Simulation summary

Formula & Space group & System & Theory & Remark & Result \\
\hline
orthorhombic ordered Hf$_{0.5}$Ti$_{0.5}$Si & Pmn2$_1$ & (100) face, 7.4 Å film & rSCAN & - & mean density of states in a window of roughly ±0.2 eV centred on E$_F$ 0.531 states/eV per atom \\
ZrTiNbN3 & Imm2 & (010) surface, 8.9 Å film & DFT (PBEsol) & doubtful & mean density of states in a window of roughly ±0.2 eV centred on E$_F$ 0.500 states/eV per atom \\
Ta$_2$C & - & film with its surfaces parallel to the (10$\bar{1}$0) planes, about 8 Å thick & DFT (PBEsol) & - & mean density of states in a window of roughly ±0.2 eV centred on E$_F$ 0.822 states/eV per atom \\
NbN & - & film with its surfaces parallel to the (10$\bar{1}$0) planes, about 10 Å thick, with Mo for the outermost Nb & r2SCAN meta-GGA & - & mean density of states in a window of roughly ±0.2 eV centred on E$_F$ 0.245 states/eV per atom; spin polarization near E$_F$ 18.51 %; largest atomic spin magnetic moment 1.176 Bohr magnetons \\